{"compound": "HfO₂/SiO₂ (IL)/Si(110)", "system": "model's 40 O atoms bonded to three Hf in the amorphous HfO2 in a stack", "method": "PBEsol on HSE06 geometries", "remark": "atoms' shifts narrowly missed their lab check; one small model of the interface; includes this model's interface dipole", "avg. initial-state O 1s CLS w.r.t. the average BE within a-SiO₂ on the upper channel face [eV]": -0.32, "min. initial-state O 1s CLS w.r.t. the average BE within a-SiO₂ on the upper channel face [eV]": -0.88, "maximum initial-state O 1s core-level shift relative to the mean line inside the amorphous SiO₂ on the upper face of the channel [eV]": -0.05}
{"compound": "fcc-Rh(111)/CsCl-structured NiAl(110) heterointerface", "system": "lowest layer listed first, 13 and 7 surface cells matched, strain within 0.8%, close-packed rows parallel", "method": "r2SCAN", "remark": "an idealized interface", "interface interlayer spacing, Rh below, NiAl above [Å]": 2.13, "shortest Rh–Al bond across the interface of lower Rh and upper NiAl [Å]": 2.45, "shortest Rh–Ni bond across the interface of lower Rh and upper NiAl [Å]": 2.53}
{"compound": "wurtzite AlN", "space_group": "P63mc", "system": "vacancy of Al, net spin 2 μB at charge -1 and 1 μB at charge -2", "method": "DD-r2SCAN", "remark": "such values missed their lab check", "vertical PL energy, conduction band electron captured by the defect at q = -1 [eV]": 2.85, "vertical photoionisation energy for electron release from charge state -2 [eV]": 4.48, "classical (Franck-Condon) emission energy for radiative hole capture at charge -2 [eV]": 2.17, "vertical optical ionization energy, hole to the valence band, initial charge state -1 [eV]": 3.79}
{"compound": "a-InGaZnO (In:Ga:Zn = 1:2:1)", "system": "O atom (bonded to 2 In, 1 Ga and 1 Zn; 3.48 Å from the defect) at interstitial H (charge +1; as a hydroxyl; nearest metals Zn at 2.3 Å, Ga at 2.5 Å, In at 2.7 Å, Zn at 2.8 Å and Ga at 3.0 Å)", "method": "LAK on r2SCAN geometries", "remark": "such values missed their lab check; a learned potential made the glass; includes a lasting rearrangement of the glass", "NQCC C_Q for ¹⁷O [MHz]": 1.32}
{"compound": "perovskite (CaTiO₃)_8 cell with 1 Ca missing and Nb occupying 2 of the Ti positions", "system": "zero-stress geometry in P1, lowest-energy atomic arrangement found, axes chosen so that a_pc ≤ b_pc ≤ c_pc", "method": "LDA", "remark": "not checked against measurements", "lattice parameter a [Å]": 3.779, "b-axis lattice constant [Å]": 3.787, "c [Å]": 3.793, "V/Z [Å^3]": 54.28, "average bond angle at the anions bridging octahedra [°]": 153.1, "maximum deviation from 90° of the angles between lattice vectors [°]": 1.3}
{"compound": "NiAl", "space_group": "Pm3̄m, No. 221", "system": "under uniaxial strain perpendicular to (100), in-plane lattice parameters fixed", "method": "r2SCAN", "remark": "run without spin, though a magnetic state lies lower at the highest stress; past the first instability in r2SCAN", "Cauchy stress at 57% tensile strain [GPa]": 35.5, "Cauchy stress at 60% tensile strain [GPa]": 35.5, "Cauchy stress at 63% tensile strain [GPa]": 35.3, "Cauchy stress at 66% tensile strain [GPa]": 34.7}
{"compound": "diffusion of the Al self-interstitial along the coincidence interface of Al3Sc(111) with Si-terminated 3C-SiC(111)", "system": "4:13 supercell match, relative rotation 13.9°, with the strain (4.1% and 4.1%) applied to SiC", "method": "RPBE", "remark": "the same calculation in r2SCAN missed its lab check; an idealized interface; metastable, as the host can rebuild around the defect", "migration energy barrier in the [101̄] direction [eV]": 0.33, "migration energy barrier in the [1̄21̄] direction [eV]": 0.33, "minimum migration barrier over directions, relative to the bulk value [eV]": 0.28, "migration barrier in the easiest direction minus the bulk's, plus the segregation energy [eV]": -0.73}
{"compound": "dissociation step CHCHC(ad) → C₂H₂(ad) + C(ad) on β-Mo₂N(001) with mixed Mo/N termination", "method": "rev-vdW-DF2", "remark": "this method missed its lab check; the surface itself rearranges", "transition-state energy relative to the adsorbed reactant [eV]": 0.61}
{"compound": "pristine Co(0001)", "system": "surface Co atom (bonded to 9 Co, and to Si of the adsorbate; level with the adsorbate-free surface's top heavy atom; one of 3 alike) beside reacted SiH2I2 (split into SiH (on Co), H (on Co) and 2 × I (on Co)), 1.19 nm⁻² coverage", "method": "RPBE ΔSCF on r2SCAN+rVV10 geometries", "remark": "its lab check passed, but had no case like this; its calibration, in a metal, may not carry over; other products may be lower; about the mean of a spin-split line", "E_B(Co 2p3/2) (E_F = 0, calibrated to one experimental line) [eV]": 778.17}
{"compound": "adlayer of dmbd on Ru(0001)", "system": "1.02 nm² cell, dmbd: 2,3-dimethylbutadiene", "method": "optB88-vdW//rev-vdW-DF2", "remark": "not checked against measurements; a forced packing, past saturation", "mean adsorption energy per adsorbate at 3.9 per nm² (negative values mean binding) [eV]": -0.69}
{"compound": "gas-phase dissociative ionization e⁻ + SiMe(NHMe) → SiMe + NHMe⁺ (rearranged) + 2 e⁻", "method": "PBE0-D3(BJ)//ωB97X-D3(BJ)", "remark": "not checked against measurements", "0 K thermochemical threshold energy [eV]": 10.25}
{"compound": "amorphous SiO₂ with a surface OH density of 4.1 nm⁻²", "system": "band of the O-H stretch of OH bonded to Si (2 modes per cell) at the reacting site before the step O-H* + SiH2I2 → O-SiH2I* + HI, 1.5 nm² per periodic cell", "method": "rev-vdW-DF2", "remark": "such values missed their lab check in r2SCAN+rVV10; one small patch, and a learned potential made the glass", "intensity-weighted band center in the harmonic approximation [cm⁻¹]": 3716}
{"compound": "gaseous CuCp(C2Me2)", "system": "name: (2-butyne)(cyclopentadienyl)copper", "method": "ωB97M-V//ωB97X-D3(BJ)", "remark": "not checked against measurements; the ion is at best metastable; a dipole-bound anion wouldn't show in this basis", "adiabatic electron affinity (AEA) [eV]": -0.06}
{"compound": "amorphous MoO₃, OH coverage 4.1 nm⁻² (native MoOx model)", "system": "reaction HfCl4 → HfCl3* + Cl*, in-plane cell area 1.46 nm², pressure of the gas 10 Pa", "method": "transition-state theory on rev-vdW-DF2//r2SCAN+rVV10", "remark": "this method missed its lab check on sticking probabilities; an upper limit; from a constrained structure, not a true saddle; one patch of a glass that a learned potential made; other bonds change too; the product can fall back, so it assumes a further step that takes 1 s; with estimated vibrations", "log10 of the site-normalised net rate (s⁻¹) at 150 °C, parallel reactions not considered": -4.6, "log10 of the site-normalised net rate (s⁻¹) at 250 °C, parallel reactions not considered": -6.4, "log10 of the site-normalised net rate (s⁻¹) at 350 °C, parallel reactions not considered": -7.6, "log10 of the site-normalised net rate (s⁻¹) at 450 °C, parallel reactions not considered": -8.4}
{"compound": "Bi-doped, O-deficient tetragonal Hf₀.₅Zr₀.₅O₂ (P42/nmc) with Bi on 12.5% of cation sites and compensating vacancies on 3.12% of O sites", "system": "fully relaxed, single Hf₁₄Zr₁₄Bi₄O₆₂ SQS", "method": "HSE06 on r2SCAN+rVV10 geometries", "remark": "not checked against measurements; the tetragonal cell is distorted, and is tetragonal only on average", "top of the occupied states relative to that of the polar Pca2_1 phase, anion-aligned [eV]": -0.33, "ΔE_CBM vs polar Pca21 phase (anion alignment) [eV]": 0.45}
{"compound": "the gas-phase dissociation AlH3(CO)⁺ (in loosely held pieces) → AlH2(CO) + H⁺", "method": "ωB97M-V//ωB97X-D3(BJ)", "remark": "not checked against measurements", "0 K dissociation energy [eV]": 7.70}
{"compound": "clean Cu(111) vs. amorphous SiO₂ with 4.1 OH/nm²", "system": "initial uptake of trichloro(cyclopentadienyl)hafnium after the inhibitor acetylacetone (enol) (100 Pa; a layer with a one-molecule gap in each cell wherever it stays), precursor pressure of 10 Pa", "method": "transition-state theory on optB88-vdW//r2SCAN+rVV10 (no better than guessing on published processes)", "remark": "r2SCAN+rVV10 missed its lab check on sticking probabilities; first steps on ideal surfaces, not a film's selectivity; one patch of a glass that a learned potential made; the limits are for a further step that takes 1 s or no time; the slab has a lower form; this approach missed its lab check on selectivity; uptake on Cu(111) is rough; uptake on SiO2 may be too low", "lower bound on log10(r_uptake on Cu(111) / r_uptake on SiO₂) at 150 °C": -8.7, "lower bound on log10(r_uptake on Cu(111) / r_uptake on SiO₂) at 250 °C": -9.6, "lower bound on log10(r_uptake on Cu(111) / r_uptake on SiO₂) at 350 °C": -9.9, "upper estimate of log10 of the uptake rate on Cu(111) relative to SiO₂ at 150 °C": 0.1, "upper estimate of log10 of the uptake rate on Cu(111) relative to SiO₂ at 250 °C": 0.7, "upper estimate of log10 of the uptake rate on Cu(111) relative to SiO₂ at 350 °C": 1.0}
{"compound": "T-phase (P4mm) BaTiO₃ (001) layer between two grounded Ag (001) contacts", "system": "16 cation planes thick, ending in TiO2 below and BaO above, fcc Ag strained to fit the film, abrupt single-domain model, polarized toward the top interface, reached by spontaneous reversal from the opposite polarity, planes counted from the interface that the polarization points away from", "method": "r2SCAN+rVV10", "remark": "not checked against measurements", "g(E_F) for cation layer 7 [per eV per cation]": 0.059, "g(E_F) for cation layer 8 [per eV per cation]": 0.00075, "g(E_F) for cation layer 9 [per eV per cation]": 0.055, "g(E_F) for cation layer 10 [per eV per cation]": 0.00072, "g(E_F) for cation layer 11 [per eV per cation]": 0.055, "g(E_F) for cation layer 12 [per eV per cation]": 0.00075}
{"compound": "Zn(OSiH₃) + Cl⁻ channel of DEA to gaseous ZnCl(OSiH₃)", "method": "B2GP-PLYP-D3(BJ)//ωB97X-D3(BJ)", "remark": "not checked against measurements", "0 K thermochemical threshold energy [eV]": 0.88}
{"compound": "bare Si(100), with buckled dimers (p(2×2))", "system": "recoil ejection of Si from the surface, kick 25° from the outward normal at a random open azimuth to the Si atom, which has 3 Si-Si bonds to the surface and is outermost, 1.18 nm² cell at 0 K, one trajectory after a recoil of 9.555 eV", "method": "r2SCAN molecular dynamics", "E_kin,⊥ of the Si atom at 7.89 fs [eV]": 7.08, "E_kin,⊥ of the Si atom at 15.16 fs [eV]": 5.68, "E_kin,⊥ of the Si atom at 23.26 fs [eV]": 4.19, "E_kin,⊥ of the Si atom at 34 fs [eV]": 2.85, "E_kin,⊥ of the Si atom at 46.1 fs [eV]": 2.00, "E_kin,⊥ of the Si atom at 61.23 fs [eV]": 1.33}
{"compound": "an adatom of S on free-standing monolayer phosphorene", "method": "rev-vdW-DF2", "remark": "not checked against measurements", "binding energy of the free neutral atom to the sheet (positive if bound) [eV]": 3.11}
{"compound": "H-saturated 4H-SiC(0001̄) with single-bilayer steps", "system": "reaction Al(CH3)3(g) + H* → Al(CH3)2* + CH4(g) (exchange with a surface group; the two bonds swap partners) at a surface Si atom at a step's edge, in-plane supercell area 2.62 nm²", "method": "r2SCAN+rVV10", "remark": "not checked against measurements", "adsorption energy prior to reaction, negative for binding [eV]": -0.72, "reaction energy ΔE, separated reactants → separated products [eV]": -0.15, "reaction energy to the adsorbed product state, referenced to the separated reactants, before desorption [eV]": -0.30, "energy required to desorb the gaseous product [eV]": 0.16}
{"compound": "(101̄0)-plane 180° domain wall of wz-MgS", "system": "IDB* wall with zigzag geometry", "method": "RPA@r2SCAN on r2SCAN+rVV10 geometries", "remark": "not checked against measurements; in a short cell, with convergence untested", "domain wall formation energy (DWE) [mJ/m²]": 89, "ΔE‡ for a one-step displacement of the whole domain wall, per wall area [mJ/m²]": 200.0}
{"compound": "hcp Zn", "space_group": "P63/mmc", "system": "r2SCAN structure", "method": "r2SCAN", "mean Fermi velocity v_F [×10⁵ m/s]": 16.4}
{"compound": "wurtzite GaN", "space_group": "P63mc", "system": "vacancy of Ga next to a vacancy of N, charge +3, spin 3/2, about Cs symmetry, nucleus: Ga with 4 N at 1.93 to 1.95 Å, 1.94 Å from the atom with the most spin, mean of 2 alike", "method": "DD-PBE0 on HSE06 geometries", "remark": "a state with opposed spins is lower; the ground state is unsure; the isotropic part lacks core polarization", "gallium-69 contact hyperfine constant [MHz]": -32.2, "axial hyperfine coupling constant b of ⁶⁹Ga (with A∥ = a + 2b) [MHz]": -0.40}
{"compound": "C at the Cu(111)/h-BN interface (coherent, 2 BN layers)", "system": "0.66 nm² of interface per solute atom, surface cell ratio 1:1, relative rotation 0°, residual BN strain 0.7% / 0.7%", "method": "rev-vdW-DF2", "remark": "the same calculation in r2SCAN missed its lab check; an idealized interface, with no sites tried inside the BN; includes a transfer of charge that parted faces wouldn't have", "solute-induced change in the work of separation per solute atom in the Rice-Wang model, solute on the BN side after fracture (negative = embrittling) [eV]": 4.19}
{"compound": "H₂O on Al/Sc-terminated Al₃Sc(111)", "method": "optB88-vdW//rev-vdW-DF2", "remark": "the same calculation in rev-vdW-DF2 missed its lab check", "adsorption energy E_ads (negative = bound) [eV]": -0.76}
{"compound": "gas-phase ligand exchange between RhF₆ and AlCl₃ to form RhClF₅ and AlCl₂F", "method": "transition-state theory with Eckart tunneling on PW6B95-D3(BJ)//ωB97X-D3(BJ)", "remark": "not checked against measurements; in ωB97M-V at 300 °C it's limited by collisions, so only an upper bound; a lower saddle may exist; overstated, as the saddle lies below the reactants; the pair may be trapped as a complex", "log10 k_HPL at 100 °C (k in cm³/molecule/s)": -9.6, "log10 k_HPL at 200 °C (k in cm³/molecule/s)": -9.6, "log10 k_HPL at 300 °C (k in cm³/molecule/s)": -9.5, "log10 k_HPL at 400 °C (k in cm³/molecule/s)": -9.5}
{"compound": "PH adsorbed on the Si-terminated (112) surface of tetragonal MoSi₂", "method": "optB88-vdW//rev-vdW-DF2", "remark": "the same calculation in rev-vdW-DF2 missed its lab check", "E_f (vs. PH₃(g), H₂(g)) [eV]": -0.84}
{"compound": "otherwise clean Si(001)-2×1, with one Ge atom in the nearest like top site that isn't bonded to the site", "system": "reaction H* + H* → H2(g) (recombinative desorption) at the two atoms of one dimer (Si-H and Si-H), 2.36 nm² cell", "method": "transition-state theory on RPBE//r2SCAN+rVV10", "remark": "r2SCAN+rVV10 missed its lab check on barriers", "log10 of k in 1/s for the activated step at a temperature of 400 °C": -3.3, "log10 of k in 1/s for the activated step at a temperature of 600 °C": 0.6, "log10 of k in 1/s for the activated step at a temperature of 800 °C": 3.0, "log10 of k in 1/s for the activated step at a temperature of 1000 °C": 4.7}
{"compound": "N(CH₃)₂ on Al/Rh-terminated RhAl(110)", "method": "RPBE//rev-vdW-DF2", "remark": "the same calculation in rev-vdW-DF2 missed its lab check", "formation energy referenced to gas-phase CH₄, NH₃ and H₂ [eV]": 2.56}
{"compound": "clean (100) surface of TiN", "system": "reaction Ru(dmbd)(CO)3 → Ru(CO)3* + dmbd* (Ru(dmbd)(CO)3 = tricarbonyl(2,3-dimethylbutadiene)ruthenium) at a full inhibitor layer of trimethoxy(propyl)silane (bound by Si(nPr)(OMe)3 → SiC5H13O2* + CH3O*; 1.7 per nm²), less one molecule per cell,, in-plane cell area 1.78 nm², pressure of the gas 10 Pa", "method": "transition-state theory on optB88-vdW//r2SCAN+rVV10", "remark": "not checked against measurements; an unconfirmed saddle; its electronic state is in doubt; with estimated vibrations", "log10 of the reverse rate constant in s⁻¹ at 250 °C": -3.4}